Computed values

rev-vdW-DF2 predicts that Ta(CH3O)5(NH)(ads) → Ta(CH3O)5(ads) + NH(ads) on ε-TaN(10-11) (N termination) (remark: a much lower path may exist) has a transition-state Ta–N bond length for the bond being broken of 2.83 Å, a magnitude of the TS imaginary frequency with the slab atoms held fixed of 262 1/cm, a q_Bader(ads) at the TS of -1.21 e and a ZPE(TS) − ZPE(reactant state) of -0.11 eV.